DFT results

Compound	Symmetry	Functional	E_form [eV atom⁻¹]
monoclinic Hf3P4	#12	DFT-r2SCAN	-1.15